Computed values

cubic Pb₂Ca₆NF [Fm-3m] / r2SCAN / electron effective mass m* 0.14 m_0
triclinic Nb₂OTe₄Cl₁₀ [P-1] / r²SCAN+rVV10 / electron effective mass m* 1.60 m_0
triclinic C₁₃H₁₁BrF₃NO₄ [P-1] / r²SCAN+rVV10 / electron effective mass m* 10.00 m_0
monoclinic TiSnP₂O₈ [P2₁/m] / r2SCAN / electron effective mass m* 8.30 m_0
KEuPdO3 [C2/m] / r2SCAN / electron effective mass m* 15.00 m_0
ThB4O8 [C2/c] / r2SCAN / electron effective mass m* 7.20 m_0
cubic MgBa₂PoO₆ [Fm-3m] / r2SCAN / electron effective mass m* 0.30 m_0
BeGaAlSe4 [I-4] / r2SCAN / electron effective mass m* 0.48 m_0
triclinic Tc₂PdTlO₈ [P-1] / r2SCAN / electron effective mass m* 1.50 m_0
(NH4)2PdCl6 [Fm-3m] / r²SCAN+rVV10 / electron effective mass m* 0.65 m_0
Cu2MgSi4O12 [P-1] / r2SCAN / electron effective mass m* 4.90 m_0
triclinic RbPdS₂O₈ [P-1] / r2SCAN / electron effective mass m* 4.50 m_0
monoclinic Sn₂RbCs₂F₇ [C2/m] / r2SCAN / electron effective mass m* 0.81 m_0
triclinic InHgF₆ [P-1] / r2SCAN / electron effective mass m* 22.00 m_0
triclinic CuGeF₆ [P-1] / r2SCAN / electron effective mass m* 26.00 m_0
triclinic SnTlHF₆ [P1] / r2SCAN / electron effective mass m* 0.86 m_0